Calculated properties

compound & system & functional & average DOS within approximately ±0.2 eV of the Fermi level [states/eV per atom] & mean Fermi velocity ⟨v_F⟩ [10⁵ m/s] & total energy per atom referenced to zero strain [meV per atom] & shear stress τ [GPa] \\
\hline
1T-titanium(IV) sulfide & [11̄00]–[112̄0] shear strain: +3.6% & GFN1-xTB (tight binding) & 1.656 & 0.493 & 3.203 & 1.639 \\